Calculated properties

1. Rh3ReAs4 in Pm, +1% biaxial strain in the (001) plane: r2SCAN+SOC D(E) averaged from about 0.2 eV below to about 0.2 eV above EF 0.500 states/eV per atom
2. CrMo₃ in Fm3̄m, at 5 GPa: r2SCAN D(E) averaged from about 0.2 eV below to about 0.2 eV above EF 0.500 states/eV per atom, GH 132.4 GPa, isotropic Young's modulus in the Voigt–Reuss–Hill (VRH) scheme 344.6 GPa, elastic modulus C11 524.4 GPa, elastic modulus C12 170.7 GPa, elastic modulus C44 109.0 GPa
3. Ta₃Ru₄Zn in R3̄m, using the V₃Ru₄Zn cell parameters: optB86b-vdW D(E) averaged from about 0.2 eV below to about 0.2 eV above EF 0.316 states/eV per atom
4. WHfS₂Se₂ in P3m1: rev-vdW-DF2 D(E) averaged from about 0.2 eV below to about 0.2 eV above EF 0.275 states/eV per atom